Calculated properties

6-coordinate surface site on α-AlF3(01-12), reaction AlI2* + F* + HI(g) → AlI3* + HF(g) at a top Al atom (originally bonded to 6 F), 1.92 nm² cell / r2SCAN+rVV10 (remark: not checked against measurements; a state may be metastable) / ΔE_rxn for the ligand-uptake step 2.25 eV
α-cristobalite SiO2(101) with 2.4 OSiMe3 and 2.4 OH per nm², C atom (in a molecule with no bond to the surface; bonded to 2 H, N and C; one of 4 alike) of intact adsorbed Hf(NEtMe)4, coverage 0.61 per nm² / r2SCAN ΔSCF on r2SCAN+rVV10 geometries (remark: its lab check passed, but had no case like this; one of several forms of this termination) / EB(C 1s) (adsorbate-free surface E_vac = 0, calibrated to one experimental line) 290.17 eV
fluorinated monoclinic HfO2(-111), with 18.3 F per nm², recoil ejection of HfF from the surface, kick along the outward normal to the group HfF as a whole, which has 4 Hf-O and 4 Hf-F bonds to the surface and whose Hf lies 2.02 Å below the highest atom, 1.31 nm² cell at 0 K / r2SCAN molecular dynamics (remark: not checked against measurements) / estimated final outward KE of escaped HfF3 following a recoil of 13.1 eV 0.51 eV / estimated final outward KE of escaped HfF3 following a recoil of 14.49 eV 1.33 eV / estimated final outward KE of escaped HfF3 following a recoil of 17.3 eV 3.30 eV / estimated final outward KE of escaped HfF3O following a recoil of 28.84 eV 13.54 eV
Si2H6 adsorbed on Si-terminated PtSi(011) (axes b < a < c) precovered with 3.8 CH2CHCH2 per nm², 1.58 nm² cell / RPBE//rev-vdW-DF2 (remark: the same calculation in rev-vdW-DF2 missed its lab check on clean surfaces) / adsorption energy ΔE_ads (exothermic negative) 0.30 eV / shift in adsorption energy vs. the clean surface (positive if weaker) 0.08 eV
rutile GeO2 [P42/mnm], Os on Ge's site, net spin 2 μB at charge 0 and 1 μB at charge -1 / DD-r2SCAN + one-dimensional multiphonon theory with HSE06 coupling (remark: other routes probably dominate; such values missed their lab check badly, and real capture can be far faster) / direct nonradiative multiphonon electron capture cross section at T = 300 K, initial charge state 0 4.8e-22 cm²
amorphous oxide with a metal composition of In:Ga:Zn = 1:2:1, O atom (bonded to 2 Ga and 1 Zn at 1.83 to 1.97 Å), defect-free, quenched sample 5 / r²SCAN (remark: such values missed their lab check; a learned potential made the glass) / ¹⁷O QCC (C_Q) 5.41 MHz / η (EFG) 0.39
F-covered AlN(0001) having three F atoms for each four uppermost Al, ligand transfer F* + Hacac → acac* + HF, which hands acac to a top Al atom (originally bonded to 3 N and 3 F), 1.33 nm² cell / r2SCAN+rVV10 (remark: not checked against measurements; the polar slab has an unscreened field) / pre-reaction adsorption energy, negative for a bound state -3.83 eV / reaction energy before product desorption, relative to the separated reactants -3.73 eV / net reaction energy including product desorption, relative to the separated reactants, for the lowest-energy surface form found -2.20 eV
gas-phase dissociative electron attachment e⁻ + YCp2H → YCp2 + H⁻ / r2SCAN-D4//ωB97X-D3(BJ) (remark: not checked against measurements) / thermochemical threshold Eth(0 K) 2.40 eV
one CO2 molecule on free-standing monolayer h-BN with a triangular 16-atom hole (ten B and six N) whose 12 rim atoms are replaced by O, the relaxed defect's two sides differ, and one is called the upper / HSE06-D3(BJ) on r2SCAN+rVV10 geometries (remark: r2SCAN+rVV10 missed its lab check on the few such cases measured) / adsorption energy (in its physisorption well on the way in from above, negative if bound) -0.243 eV
amorphous LaAlO3, reaction Al-O + H2S → Al-SH + H-O of one molecule with one Al-O bond, at one 1.72 Å bond picked as typical, with the attacked Al bonded to 4 O, and the leaving O to 1 Al and 2 La at angles of 127° and 127° to the bond / r2SCAN on r2SCAN+rVV10 geometries (remark: the same calculation in r2SCAN+rVV10 missed its lab check on reaction energies; a learned potential made the glass; other bonds change too; the search is unsure in glasses with a metal; the molecule falls apart with no barrier; the attacked bond doesn't fully break; includes a lasting rearrangement of the glass) / reaction energy relative to the gas-phase molecule and the pristine glass (negative = exothermic) 1.69 eV
NH4⁺-assisted cleavage by F⁻ of the Si–Ge bond in a SiH2(OH)-GeH3 cluster representing SiGe in water, 3 further explicit waters, etchant at 1 mol/L, its parts already together, associative path / ωB97M-V/SMD//B3LYP-D4 (remark: this method missed its lab check; ωB97M-V's barriers for Ge and SiGe are far above those from measured etch rates) / Δ‡G at 25 °C (greatest increase from the reactants or any preceding local minimum) 37.5 kJ/mol / lg(k/s⁻¹) per bond from Eyring theory at 25 °C and c(preassociated etchant) = 1 mol/L 6.2
gas-phase protolysis Nb(N(CH3)2)5 + HCl → Nb(N(CH3)2)4Cl + HN(CH3)2 / ωB97X-D3(BJ) / d(Nb–Cl) of the new bond in the first product 2.47 Å / BO_Mayer(Nb–Cl) of the new bond in product 1 1.02 / Nb Hirshfeld charge (first product) 0.82 e / distance between the newly bonded H and N atoms in the second product 1.01 Å / H–N Mayer bond order in the second product (new bond) 0.98